Simulation summary

* cobalt disilicide (CoSi2) (Fm-3m, #225), substitutional sulfur on the cobalt site: GGA-PBEsol (remark: not checked against measurements) formation energy above that of the most favorable S site, at the Co-rich extreme where the formation energy of a native defect falls to zero 0.56 eV, formation energy above that of the most favorable S site, at the Si-rich extreme where the formation energy of a native defect falls to zero 0.00 eV, defect formation energy relative to the lowest-energy S site, with chemical potentials halfway between their extremes 0.00 eV